Computed values

Q: What does DFT (LDA) give for polar orthorhombic (Pca21) HfO2 with Ga on 9.38% of the cation sites and V on 9.38% of the cation sites (fully relaxed, one Hf26Ga3V3O64 special quasirandom structure (SQS), single-domain, x_1 along the long axis and x_3 along P, with P referenced to fluorite) (remark: not checked against measurements; uncertain, as one strain is very soft)?
A: The 31 component of the piezoelectric strain tensor d is -2.2 pm/V, the 32 component of the piezoelectric strain tensor d is -3.9 pm/V, the 15 component of the piezoelectric strain tensor d is -2.2 pm/V and the 24 component of the piezoelectric strain tensor d is 9.1 pm/V.

Q: What does DFT-PBEsol give for polar orthorhombic (Pca21) HfO2 with Sc on 9.38% of the cation sites and V on 9.38% of the cation sites (fully relaxed, one Hf26Sc3V3O64 special quasirandom structure (SQS), single-domain, x_1 along the long axis and x_3 along P, with P referenced to fluorite) (remark: not checked against measurements; uncertain, as one strain is very soft)?
A: The 31 component of the piezoelectric strain tensor d is -8.8 pm/V, the 32 component of the piezoelectric strain tensor d is -1.4 pm/V, the 15 component of the piezoelectric strain tensor d is -36.2 pm/V and the 24 component of the piezoelectric strain tensor d is -7.3 pm/V.